## Ga2InP2As (Imm2), +1.2% uniaxial deformation along [100]
GFN1-xTB (tight binding) results
strain energy: 0.914 meV/atom
uniaxial stress (tension positive): 1.010 GPa

## ordered In0.4Al0.6As (R3m), -4.5% biaxial strain in (0001), no Poisson relaxation
PET-OMat-S+D3(BJ) (machine-learned potential) results
strain energy: 53.63 meV/atom
⟨σ∥⟩ (tension positive): -8.392 GPa

## In3AlP4 (P-43m), +1.2% biaxial strain in the (001) plane
SevenNet-0 (machine-learned potential) results
strain energy: 2.075 meV/atom
⟨σ∥⟩ (tension positive): 1.107 GPa

## SnTiBa2O6 (P4/mmm), -2.4% biaxial strain in (100), no Poisson relaxation
PET-MAD-S 1.6 (machine-learned potential) results
strain energy: 20.74 meV/atom
⟨σ∥⟩ (tension positive): -10.98 GPa

## boron nitride (P-6m2), +1.5% shear, axes [1-100] and [0001]
GFN1-xTB (tight binding) results
strain energy: 0.000 meV/atom
shear stress τ: 0.005 GPa

## Ruddlesden-Popper ZrSr2O4 (I4/mmm), +0.5% uniaxial deformation along [110]
SevenNet-l3i5 (machine-learned potential) results
strain energy: 0.178 meV/atom
uniaxial stress (tension positive): 0.712 GPa

## Co6WTa (P-6m2), under biaxial strain of +1.5% in the (11-20) plane
EAM (force field) results
strain energy: 0.931 meV/atom
⟨σ∥⟩ (tension positive): 1.746 GPa

## BaCaMg4As4 (P2/m), -2.4% biaxial strain in the (001) plane, other dimensions held
DFT-PBEsol results
strain energy: 11.62 meV/atom
⟨σ∥⟩ (tension positive): -3.264 GPa

## TiWO4 (Cmmm), +1.2% uniaxial deformation along [100]
CHGNet 0.3.0 (machine-learned potential) results
remark: doubtful: it relaxed to a cell whose proportions differ from the given one's by over 8%
strain energy: -0.255 meV/atom
uniaxial stress (tension positive): 0.148 GPa

## RuNbPb2O6 (P4/mmm), under biaxial strain of -1.5% in the (001) plane
MACE-MPA-0 (machine-learned potential) results
strain energy: 5.133 meV/atom
⟨σ∥⟩ (tension positive): -4.176 GPa

## Bi2Sb2Se3Te3 (Cm), +1.12% shear, axes [001] and [010]
PBE+D4 results
strain energy: 0.348 meV/atom
shear stress τ: 0.326 GPa

## HgCdSTe (P3m1), -1.2% uniaxial deformation along [0001]
DFT-PBEsol results
strain energy: 0.827 meV/atom
uniaxial stress (tension positive): -0.699 GPa

## C14 HfAl2 (P63/mmc), +2% biaxial strain in the (0001) plane
DFT-PBEsol results
strain energy: 11.12 meV/atom
⟨σ∥⟩ (tension positive): 5.137 GPa

## ordered WS0.5Se1.5 (P3m1), +1% strain along [1-100], no Poisson relaxation
PBE+D3(BJ) results
strain energy: 0.970 meV/atom
uniaxial stress (tension positive): 1.934 GPa

## germanium (P43212), +2.4% strain along [110], no Poisson relaxation
DFT-PBE results
strain energy: 4.269 meV/atom
uniaxial stress (tension positive): 2.605 GPa

## ZnMg2O3 (P-3m1), +0.8% uniaxial deformation along [0001]
PET-OMat-S+D3(BJ) (machine-learned potential) results
strain energy: 0.565 meV/atom
uniaxial stress (tension positive): 2.370 GPa

## Mg4ZnO5 (R-3m), -0.5% uniaxial strain along [0001]
DFT-PBEsol results
strain energy: 0.264 meV/atom
uniaxial stress (tension positive): -1.553 GPa

## orthorhombic barium titanate, +0.75% uniaxial deformation along [001]
PET-OMat-S+D3(BJ) (machine-learned potential) results
strain energy: 0.336 meV/atom
uniaxial stress (tension positive): 1.075 GPa

## ordered In0.5Ga0.5S, atomically thin sheet, uniaxial ε = -0.5% along the shortest lattice translation
CHGNet 0.3.0 (machine-learned potential) results
strain energy: 0.059 meV/atom
in-plane uniaxial stress (+ tensile, − compressive): -0.135 N/m

## SnSi2O6 (C2), -2.4% biaxial strain in (001), no Poisson relaxation
SevenNet-0+D3(BJ) (machine-learned potential) results
strain energy: 3.856 meV/atom
⟨σ∥⟩ (tension positive): -1.938 GPa

## tantalum nickel sulfide (Cmcm), under biaxial strain of -0.5% in the (010) plane
PBE+D3(BJ) results
strain energy: 0.541 meV/atom
⟨σ∥⟩ (tension positive): -0.907 GPa

## SnPS3 (P21/c), under biaxial strain of +1.5% in the (001) plane
WC results
remark: doubtful: it includes the strain energy of another functional's geometry
strain energy: 5.033 meV/atom

## SnZrTe4, atomically thin sheet, under an in-plane biaxial strain of +2%
MACE-MPA-0 (machine-learned potential) results
strain energy: 5.308 meV/atom
average in-plane stress σ2D (+ tensile, − compressive): 0.807 N/m

## Sn2Ag3Li3 (Pmm2), under biaxial strain of -1% in the (001) plane
PET-OMAD-S (machine-learned potential) results
strain energy: 1.622 meV/atom
⟨σ∥⟩ (tension positive): -1.301 GPa

## Al3V3N8 (Pm), +1% biaxial strain in the (100) plane
SevenNet-l3i5 (machine-learned potential) results
strain energy: 1.517 meV/atom
⟨σ∥⟩ (tension positive): 1.992 GPa

## MoSSe (P-6m2), +6.75% shear, axes [11-20] and [1-100]
SevenNet-0+D3(BJ) (machine-learned potential) results
strain energy: 10.36 meV/atom
shear stress τ: 2.658 GPa

## FeB-type HfSi (Pnma), -2% biaxial strain in the (001) plane
PET-MAD-S 1.6 (machine-learned potential) results
strain energy: 13.81 meV/atom
⟨σ∥⟩ (tension positive): -6.831 GPa

## Al3GaIn2N6 (Cm), +1.5% shear, axes [100] and [010]
PET-OMat-S (machine-learned potential) results
strain energy: 0.726 meV/atom
shear stress τ: 1.248 GPa

## PbSiGe2 (Pmm2), +1.6% uniaxial deformation along [100]
PET-MAD-S 1.6 (machine-learned potential) results
strain energy: 1.596 meV/atom
uniaxial stress (tension positive): 1.200 GPa

## PdCo6 (C2/m), under biaxial strain of -2.4% in the (001) plane
DFT-PBEsol results
remark: doubtful
strain energy: 14.57 meV/atom

## FeAlBi2O6 (R3), +3% strain along [0001], no Poisson relaxation
MACE-MPA-0 (machine-learned potential) results
remark: not the ground state
strain energy: 5.360 meV/atom
uniaxial stress (tension positive): 4.448 GPa

## yttrium oxyorthogermanate (C2/c), +1.6% biaxial strain in (001), no Poisson relaxation
PET-OMAD-S (machine-learned potential) results
strain energy: 5.144 meV/atom
⟨σ∥⟩ (tension positive): 3.686 GPa